Calculated properties

* KP (space group P212121): hybrid DFT (HSE06) net magnetization 0.0 μB/atom
* potassium indium oxide (KInO<sub>2</sub>) (space group R-3m, rhombohedral): r2SCANh, of the electrons alone, at long wavelengths refractive index anisotropy (Δn) 0.155, refractive index 1.860
* hafnium zirconium antimonide (HfZr<sub>2</sub>Sb<sub>4</sub>) (space group I-42d, tetragonal): r2SCAN+rVV10 E<sub>f</sub> -0.5 eV/atom
* stannite Cu<sub>2</sub>CdSnS<sub>4</sub>, temperature: 300: Boltzmann equation in PET-MAD, on a structure that the potential relaxed and DFT didn't mean LTC at 300 K (phonon Boltzmann equation, machine-learned force field) 5.68 W/m-K, largest eigenvalue of the κ<sub>l</sub> tensor at 300 K (MLIP + BTE) 5.91 W/m-K, LTC in the most thermally resistive direction at 300 K from the phonon Boltzmann equation with MLIP force constants 5.21 W/m-K, lattice thermal conductivity anisotropy ratio κ<sub>max</sub>/κ<sub>min</sub> at 300 K (BTE, machine-learned potential) 1.14, average isotopically pure lattice thermal conductivity at 300 K (BTE, machine-learning potential) 5.74 W/m-K, phonon ⟨Γ/ω⟩ at 300 K (MLIP, BTE) 2.42 %